First-principles data

Q: What does r2SCAN give for the point defect $\mathrm{Bi_{Nb}}$ in niobium disilicide (NbSi$_{2}$) (space group P6$_{2}$22) (chemical potentials bounded by the elemental phases or spontaneous vacancy formation, competing compounds not considered) (remark: not checked against measurements)?
A: The solution energy (Nb-rich, Bi from bulk Bi) is 6.85 eV and the solution energy (Si-rich, Bi from bulk Bi) is 5.25 eV.

Q: What does optB88-vdW//rev-vdW-DF2 give for bond scission in (CH₃)₂NNH₂* to give N(CH₃)₂* and NH₂* on Mo(110) with a pre-existing (CH₃)₃CN adlayer of density 2.9 nm⁻² (cell cross-section 1.75 nm^2) (remark: the same calculation in rev-vdW-DF2 missed its lab check on clean surfaces' barriers; the clean surface's cell may differ in width)?
A: The energy of the transition state less that on the clean surface, both relative to the gas is 1.23 eV.

Q: What does HSE06 on r²SCAN geometries give for an In atom (bonded to 5 O at 2.06 to 2.22 Å) in amorphous In-Zn-O with In:Zn = 2:1 (quenched, defect-free, sample ID 8) (remark: such values missed their lab check, which had only other elements; a learned potential made the glass)?
A: The quadrupole coupling C_Q of ¹¹⁵In is 237 MHz.

Task: estimate the TASK on r²SCAN geometries result for bulk GaSb (F-43m) in which S substitutes for 6.25% of the Sb (N_S = 1.1×10²¹ cm⁻³) (neutral dopants in a periodic supercell, lattice constants fixed at the undoped r2SCAN+rVV10 values, without SOC) (remark: not checked against measurements).
Answer: number of free electrons per dopant 1

Q: What does optB86b-vdW on r²SCAN geometries give for La migration by the vacancy mechanism in Ti3SiC2 (space group P63/mmc) (on Si's site, paired with a vacancy of Si) (remark: not checked against measurements)?
A: The solute-vacancy binding energy (positive if they attract) is -0.05 eV.

Task: estimate the LDA result for P21/c Hf$_{0.5}$Zr$_{0.5}$O$_{2}$ with 12.5% of the cations replaced by La, charge-balanced by O vacancies at 3.12% site concentration (ε$_{xx}$ = ε$_{yy}$ = 0% referred to the polar phase's (001) plane, this phase's own lowest-energy orientation, one SQS realization, Hf$_{14}$Zr$_{14}$La$_{4}$O$_{62}$) (remark: not checked against measurements).
Answer: energy relative to the polar Pca21 film 7.1 meV per formula unit

Q: What does r²SCAN + T-matrix and Boltzmann transport give for the point defect $\mathrm{Hf_{Al}}$ in alpha-aluminium oxide (space group R$\bar{3}$c) (net charge -1 per defect, number density 1 x 10^20/cm^3, scattering by free charge carriers excluded) (remark: this method missed its lab check on dopants that give free carriers; the defect's scattering is probably a little low)?
A: The mean phonon-defect scattering rate from the force-constant change alone (2 THz) is 1.6 ns⁻¹, the mean phonon-defect scattering rate from the force-constant change alone (3 THz) is 9.4 ns⁻¹, the mean phonon-defect scattering rate from the force-constant change alone (4 THz) is 39 ns⁻¹, the mean phonon-defect scattering rate from the force-constant change alone (6 THz) is 250 ns⁻¹, the mean phonon-defect scattering rate from the force-constant change alone (8 THz) is 170 ns⁻¹ and the mean phonon-defect scattering rate from the force-constant change alone (12 THz) is 190 ns⁻¹.

Task: estimate the r²SCAN+rVV10//rev-vdW-DF2 result for the reaction CH2CO* → CH2C* + O* on Ni/Si-terminated NiSi(010) (axes b < a < c) (remark: not checked against measurements).
Answer: reaction energy (each species adsorbed separately) -0.87 eV

Task: estimate the optB88-vdW//rev-vdW-DF2 result for the reaction AlH3* + NiCl2* → AlH3Cl* + NiCl* on Al-terminated Ni2Al3(10-11) (remark: the same calculation in rev-vdW-DF2 missed its lab check).
Answer: activation barrier from the separately adsorbed reactants 0.52 eV

Q: What does HSE06 give for a normal Ge–Ge bond carrying an added F atom close to the Ge(001)/GeO$_{2}$ interface (z = 1.1 Å into Ge, with z = 0 at interface 1) (remark: one site in one model; not checked against measurements)?
A: The binding energy (positive if bound) relative to interstitial F 7.5 Å into the Ge (Fermi level at the VBM of Ge) is 0.94 eV, the binding energy (positive if bound) relative to interstitial F 7.5 Å into the Ge (Fermi level at mid-gap of Ge) is 0.55 eV and the binding energy (positive if bound) relative to interstitial F 7.5 Å into the Ge (Fermi level at the CBM of Ge) is 0.55 eV.

Task: estimate the PW6B95-D3(BJ)//ωB97X-D3(BJ) result for the formation of RuH$_{3}$(SiHCl$_{2}$)(PF$_{3}$)$_{3}$ from RuH$_{2}$(PF$_{3}$)$_{3}$ and SiH$_{2}$Cl$_{2}$ by gas-phase oxidative addition (remark: the same calculation in ωB97M-V missed its lab check on transition metals' reaction enthalpies).
Answer: reaction enthalpy at 298 K -128.2 kJ/mol

Task: estimate the HSE06 ΔSCF on r²SCAN+rVV10 geometries result for an N atom (in C2H6N; bonded to 2 C, and to Hf of the surface) of reacted SiH(NMe2)3 (split into C4H13N2Si (on Hf and O) and C2H6N (on Hf)) on clean monoclinic HfO$_{2}$(001) surface (θ = 0.95 nm⁻²) (remark: not checked against measurements; the surface is metastable, as it has a lower form; other products may be lower).
Answer: core-level N 1s binding-energy shift (relative to N bonded to 2 C and Si in gaseous SiH(NMe2)3) -0.79 eV

Q: What does r2SCAN give for an extra F atom in amorphous Ru37Ta37N26 (in one cell, at the highest saddle of the easiest endless path, with nearby atoms Ta 2.09, Ta 2.17, N 2.40 Å away) (remark: a learned potential made the glass)?
A: The Bader charge of F is -0.77 e, the rough partial volume of F is 10.3 Å³ and the largest displacement of a host atom (one of N) is 1.12 Å.

Task: estimate the HSE06 result for substitutional nitrogen (N_O) with additional hydrogen near the a-SiO$_{2}$/a-InGaZnO$_{4}$ heterointerface (z = 1.1 Å into amorphous InGaZnO$_{4}$, with z = 0 at interface 2) (remark: one site in one model; the passivant doesn't stay bonded at the defect; the defect moves or rebonds away from this site; its depth differs with its charge).
Answer: net spin moment (charge state +4) 0.00 μB

Q: What does r²SCAN with half a core hole give for an O atom (neighbours Ga at 1.86 Å (which has 4 O), Ga at 1.93 Å (5 O), In at 2.28 Å (6 O), In at 2.37 Å (6 O)) in amorphous In-Ga-Zn oxide (In:Ga:Zn = 3:2:1) (defect-free, quenched sample 8, 1 eV broadening, energy scale calibrated to ZnO's measured peak) (remark: such values missed their lab check; a learned potential made the glass)?
A: The onset of the O K-edge absorption (where the cross-section reaches 0.25 Mb) is 532.74 eV, the centroid of the O K-edge absorption (over 528 to 548 eV) is 538.92 eV, the peak energy of the O K-edge absorption (1st of 3 peaks) is 534.6 eV, the peak energy of the O K-edge absorption (2nd of 3 peaks) is 536.1 eV and the peak energy of the O K-edge absorption (3rd of 3 peaks) is 537.8 eV.

Task: estimate the PBEsol result for the ($\mathrm{Se_{S}}$ + $\mathrm{H_{i}}$) complex in 2H-molybdenum(IV) sulfide (space group P6$_{3}$/mmc) (2H polytype, at the measured lattice, charge -1, Cs symmetry, local vibrational mode: the 2nd highest of 3, a bend or wag of H across its bond to S).
Answer: harmonic wavenumber 693 cm-1

Task: estimate the r²SCAN+rVV10//rev-vdW-DF2 result for the reaction CH2C(O)CHC(CH2)O* + O* → CH2C(O)CHC(CH)O* + OH* on Pt(111) (remark: the same calculation in rev-vdW-DF2 missed its lab check).
Answer: activation barrier from the separately adsorbed reactants 1.75 eV

Task: estimate the HISS result for interstitial Cl in amorphous In-Ga-Zn oxide (In:Ga:Zn = 1:3:6) (mean over sites) (remark: a learned potential made the glass; not checked against measurements; a lower hop is often missed; one hop doesn't show how mobile it is).
Answer: lowest single-hop barrier (charge -1, Cl moves to another place) 1.41 eV

Task: estimate the ωB97M-V//r²SCAN+rVV10 result for CoCp2 adsorbed on bare β-Ga2O3(010) (molecular adsorbate, areal density 0.73 nm⁻²) (remark: not checked against measurements; the surface is metastable, as it has a lower form; at best metastable, as a reacted form is lower in r2SCAN+rVV10).
Answer: adsorption energy (negative if bound) -1.36 eV

Q: What does HSE06 give for the point defect $\mathrm{Mn_{Al}}$ in YAl$_{3}$N$_{4}$ (space group Cm) (alloy with ordered site occupancy, 2a crystallographic site with 4 adjacent nitrogen atoms, 1.95 Å away on average) (remark: less sure for a partly filled d or f shell; the host's gap may be too narrow; this method missed its lab check)?
A: The transition level above valence band (+3/+1) is 0.47 eV, the transition level below conduction band (+3/+1) is 3.26 eV, the transition level above valence band (+1/0) is 0.85 eV, the transition level below conduction band (+1/0) is 2.88 eV, the transition level above valence band (0/-1) is 1.73 eV and the transition level below conduction band (0/-1) is 2.00 eV.

Task: estimate the r2SCAN result for Pt migration by the vacancy mechanism in W (space group Im-3m) (path: the lowest for long-range travel, on W's site, paired with a vacancy of W) (remark: the same calculation in PBEsol missed its lab check).
Answer: lowest principal value of the saddle's elastic dipole less the ground state's orientation average (positive if it expands the crystal) -3.6 eV, middle principal value of the saddle's elastic dipole less the ground state's orientation average (positive if it expands the crystal) 3.9 eV and highest principal value of the saddle's elastic dipole less the ground state's orientation average (positive if it expands the crystal) 6.4 eV

Q: What does DD-PBE0 on HSE06 geometries give for the ($\mathrm{B_{C}}$ + $\mathrm{Mg_{C}}$) complex in carbon (C) (space group Fd$\bar{3}$m) (charge +1, spin 1, about C3v symmetry, nucleus: Mg with 1 B at 1.87 Å and 11 C at 1.92 to 2.57 Å, part of the defect, 1.92 Å from the atom with the most spin)?
A: The quadrupole coupling eQVzz/h of ²⁵Mg is -0.92 MHz and the net spin on the atom (in its Voronoi cell) is 0.116 electrons.

Task: estimate the r²SCAN+rVV10//rev-vdW-DF2 result for the reaction SiICH3* → SiCH3* + I* on Si-terminated ZrSi2(021) (axes c < a < b) (remark: not checked against measurements).
Answer: reaction energy (each species adsorbed separately) -0.98 eV

Task: estimate the optB86b-vdW on r²SCAN geometries result for the point defect $\mathrm{Li_{Si}}$ in trinickel silicide (Ni$_{3}$Si) (space group Pm$\bar{3}$m) (remark: not checked against measurements).
Answer: solution energy (against bulk Li and bulk Si) 1.95 eV